Calculated properties

Q: What does r2SCAN+rVV10 give for the reaction O-H* + SnMe4 → O-SnMe3* + CH4 (first ligand exchange) on hydroxylated β-Ga2O3(010) surface (5.8 terminal OH nm⁻², 5.8 bridging OH nm⁻²) (A = 1.37 nm² per surface cell)?
A: The d(H–C) at the TS (bond formed) is 1.54 Å, the d(Sn–O) at the TS (bond formed) is 2.20 Å, the d(O–H) at the TS (bond cleaved) is 1.11 Å, the d(Sn–C) at the TS (bond cleaved) is 2.55 Å and the lower bound on the imaginary frequency of the transition state is 849 1/cm.

Task: estimate the HSE06 on r2SCAN geometries result for an O atom (bonded to 2 In, 1 Ga and 1 Zn at 1.86 to 2.24 Å) in low-density non-crystalline InGaZnO4 (mass density 5.53 g/cm³) (defect-free, melt-quenched sample 5) (remark: such values missed their lab check; a learned potential made the glass).
Answer: oxygen-17 quadrupolar coupling C_Q -3.13 MHz